Computed values

r2SCAN + SOC gives Ni6 Pd1 V1 [P4/mmm] a magnetic anisotropy constant of -0.17 MJ/m³, a magnetic anisotropy energy of -0.014 meV per magnetic atom and a spin magnetisation of 0.15 T.
HSE gives Cs4Ti3S14 [C2/c] a calculated least direct gap of 2.28 eV and a calculated band gap with spin-orbit coupling of 2.28 eV.